Simulation summary

K3CoF6 (potassium hexafluorocobaltate(III)) in P21/c; r2SCAN+U; calculated minimum vertical gap between the valence and conduction bands 2.60 eV